Simulation summary

At the DFT (PBEsol) level, the neutral Al vacancy (VAl) in Al₂Ti (I4/mmm) (simulation box of 27 atoms) shows a near-Fermi-level density of states (DOS, window half-width ≈ 0.4 eV) of 0.698 states/eV per atom.
At the MS0 level, ZnCu₆Pt (P-6m2) shows a near-Fermi-level density of states (DOS, window half-width ≈ 0.4 eV) of 0.345 states/eV per atom.
According to r²SCAN+SOC, a neutral Sc-on-Ga antisite (next to 2 Co, 7 Ga and 2 Sc) in Sc2CoNiGa10 (P4/mmm) (28-atom cell) has a near-Fermi-level density of states (DOS, window half-width ≈ 0.4 eV) of 0.334 states/eV per atom.
At the DFT (PBEsol) level, RhMnP (P-62m) shows a near-Fermi-level density of states (DOS, window half-width ≈ 0.4 eV) of 0.535 states/eV per atom, a spin polarization near the Fermi level of -45.17 % and a maximum atom-resolved spin moment of 3.085 Bohr magnetons.